{"compound": "half-Heusler HfIrAs", "space_group": "F-43m", "method": "DFT (PBEsol)", "compression modulus [GPa]": 174}
{"compound": "Zr2SnPtS8", "space_group": "P3m1", "method": "rVV10", "G_VRH [GPa]": 25.33, "VRH-averaged elastic modulus E [GPa]": 63.26, "elastic stiffness coefficient c11 [GPa]": 139.6, "elastic stiffness coefficient c12 [GPa]": 34.51, "elastic stiffness coefficient c13 [GPa]": 16.56}